crystal & symmetry & case & functional & remark & result \\
\hline
Sc4CdZnO8 & F-43m & neutral H interstitial, 28-atom cell & DFT-PBEsol & - & calculated widest gap in the density of states around E$_F$ 2.913 eV; calculated gap between the highest occupied and lowest unoccupied levels 0.000 eV \\
Sc$_2$Ge$_2$Te$_5$ (010) & No. 8 & film 11.7 angstroms in thickness & DFT-HSE06 & - & calculated VBM–CBM gap 1.76 eV \\
Ga$_3$NP$_2$ (010) & No. 44 & film 16.4 angstroms in thickness & PBEsol+D3(BJ) & doubtful: it includes the strain energy of another functional's geometry & surface energy γ 1.22 J/m^2 \\
TaRhCuGa & F-43m & (110) surface, 8.6 Å film & DFT-PBEsol & - & calculated VBM–CBM gap 0.00 eV \\
FrNa$_2$Bi intermetallic & No. 59 & - & PET-MAD-S 1.6 (machine-learned potential) & - & formation energy from the elements -0.46 eV atom⁻¹ \\
KAuTe2 & P4/mbm & (100) surface, 4.0 Å film & SCAN+rVV10 & doubtful: it includes the strain energy of another functional's geometry & surface energy γ 0.24 J/m^2 \\
In$_2$Al intermetallic & No. 15 & (001) facet, film 11.1 angstroms in thickness & DFT-r2SCAN & - & avg. NN distance r$_{NN}$ 2.892 Å; slab thickness between the outermost nuclei 9.529 Å; separation of the closest pair of atoms 2.710 Å \\
VNi$_3$ intermetallic & No. 194 & - & SevenNet-l3i5 (machine-learned potential) & - & formation energy from the elements -0.25 eV atom⁻¹ \\
ZrMo$_3$S$_7$Cl & No. 1 & two widely spaced dopants & r²SCAN+D3(BJ) & - & N(E) within ~0.4 eV of E$_F$ 0.338 states/eV per atom; pair interaction energy (negative = attractive) 1.673 eV \\
L12 TaRh$_3$ & No. 221 & Sn$_{\mathrm{Rh}}$ defect, 1/24 substitution & DFT-PBEsol & - & N(E) within ~0.4 eV of E$_F$ 0.556 states/eV per atom \\
Cd4ZnSTe4 & Imm2 & - & DFT-r2SCAN & - & electron effective mass 0.11 m₀ \\
GaAl$_2$BN$_4$ (100) & No. 82 & film 6.3 angstroms in thickness & mTASK & doubtful: a missing or small moment may come from starting with too little spin, or none & E$_{vac}$ − E$_F$ 5.64 eV \\
MnTi$_3$C$_2$As$_2$ & No. 156 & As$_{\mathrm{i}}$[0] defect, supercell of 32 atoms & DFT-r2SCAN & - & largest displacement of a host atom 0.592 Å \\
Hf2GaN & P63/mmc & (10-10) surface, 5.5 Å film & DFT-PBEsol & - & N(E) within ~0.2 eV of E$_F$ 0.495 states/eV per atom \\
Ti$_4$Nb$_3$VN$_8$ (titanium niobium vanadium nitride) & No. 8 & - & DFT-r2SCAN & - & N(E) within ~0.4 eV of E$_F$ 0.430 states/eV per atom \\
Sc$_8$Te (scandium telluride) & No. 189 & (10$\bar{1}$0) facet, film 7.2 angstroms in thickness & PET-OMat-S (machine-learned potential) & - & surface energy γ 1.19 J/m^2 \\
Na2Li2PbSb2 & - & (10-11) film, about 8 Å thick (on the ordered crystal's own axes), with Cu for the outermost Li & WC & - & calculated VBM–CBM gap 0.42 eV \\
Mn$_3$Co$_5$Ni$_2$ intermetallic & No. 123 & (110) facet, film 6.9 angstroms in thickness & DFT-r2SCAN & not the ground state & N(E) within ~0.2 eV of E$_F$ 0.630 states/eV per atom; spin polarisation of the electronic states near the Fermi level -52.79 %; highest spin magnetic moment among all atomic sites 4.075 μB \\
VCr$_8$ intermetallic & No. 139 & (100) facet, film 4.2 angstroms in thickness & DFT-PBEsol & doubtful: the cells may be in different spin or electronic states, so their differences needn't come from the stated change & surface energy γ 3.88 J/m^2 \\
CdHg$_2$STe$_2$ (100) & No. 44 & film 11.2 angstroms in thickness & DFT-r2SCAN & - & avg. NN distance r$_{NN}$ 2.671 Å; slab thickness between the outermost nuclei 9.726 Å; separation of the closest pair of atoms 2.481 Å \\
Mn$_2$FeCo intermetallic & No. 139 & (100) facet, film 5.2 angstroms in thickness & DFT-HSE06 & doubtful: it includes the strain energy of another functional's geometry & surface energy γ 0.70 J/m^2 \\
TiIr$_2$Al$_8$ intermetallic & No. 71 & - & PET-MAD-S 1.6 (machine-learned potential) & - & formation energy from the elements -0.65 eV atom⁻¹ \\
CaGaAl$_2$ intermetallic & No. 62 & (001) facet, film 11.3 angstroms in thickness & PET-OMAD-S (machine-learned potential) & - & surface energy γ 0.80 J/m^2 \\
MgFe$_2$ intermetallic & No. 227 & - & DFT-PBEsol & - & N(E) within ~0.4 eV of E$_F$ 0.980 states/eV per atom; spin polarisation of the electronic states near the Fermi level -17.14 %; highest spin magnetic moment among all atomic sites 1.641 μB \\